Computed values

one additional F atom incorporated in an amorphous Ti42Si8N50 matrix, strongest binding site per cell, averaged across cells by r²SCAN (remark: a most stable site has a host atom moved to another place, and a lower one may have been missed; a learned potential made the glass) => coordination of F 3